crystal, symmetry, case, method, result, experiment
Y2RhSi, Amm2, -, HSE06 hybrid DFT, volume 21.9 Å³/atom, -
W2Ti2Ge3Si5, P4mm, -, HSE06 hybrid DFT, formation energy -0.25 eV/atom, -
Ru2Al3, I4/mmm, +1% uniaxial strain along [100], r2SCAN meta-GGA, lattice constant c 14.23 Å; density 6.924 g/cm³; mean distance to the nearest neighbour 2.545 Å; shortest distance from Al to its first shell of neighbours 2.517 Å; longest distance from Al to its first shell of neighbours 3.109 Å; mean transverse strain -0.278 %, -
CdHg5S4Te2, P3m1, -, Stillinger-Weber (force field), volume 27.5 Å³/atom, -
LaCl2Br, R-3m, -, r2SCAN+D3(BJ), lowest optical phonon at the zone centre (negative if imaginary) 41.33 cm⁻¹, -
Ru5Pt3, Amm2, -, MACE-MPA-0 (machine-learned potential), shear modulus (Hill average) 145.5 GPa; Young's modulus (Hill average) 377.1 GPa; Poisson's ratio (Hill average) 0.296; longitudinal speed of sound in a polycrystal 5.634 km/s; transverse speed of sound in a polycrystal 3.034 km/s; elastic Debye temperature 415.2 K, -
AgTlSnCl3F3, P1, -, SevenNet-l3i5 (machine-learned potential), volume 26.1 Å³/atom, -
Hf3S2SeTe3, R3, -, rev-vdW-DF2, lowest optical phonon at the zone centre (negative if imaginary) 69.47 cm⁻¹, -
Cd2HgZnSe4, P3m1, -, rMS-RPBEl, formation energy -0.45 eV/atom, -
LuWO4, P2/c, -, r2SCAN meta-GGA, volume 11.8 Å³/atom, -
zinc-blende CdS, F-43m, +4.5% shear strain between [110] and [001], PBEsol+D3(BJ), computed smallest direct gap 0.838 eV, "unstrained CdS (zincblende, F-43m): band gap 2.4 eV (300 K, direct)"
CSe, P213, -, rev-vdW-DF2, lowest optical phonon at the zone centre (negative if imaginary) 45.58 cm⁻¹, -
CuGePSe, R3m, -, HSE06 hybrid DFT, volume 20.5 Å³/atom, -
VRuPt2, P4/mmm, -, PET-OMat-S (machine-learned potential), shear modulus (Hill average) 148.0 GPa; Young's modulus (Hill average) 371.4 GPa; elastic constant C11 394.8 GPa; elastic constant C12 202.9 GPa; elastic constant C13 165.1 GPa; elastic constant C33 413.8 GPa, -
RbPt2Se3, R-3m, -, HSE06 hybrid DFT, computed smallest direct gap 1.720 eV, -
KMg2Cd2P3, R-3m, -, r2SCAN meta-GGA, formation energy -0.57 eV/atom, -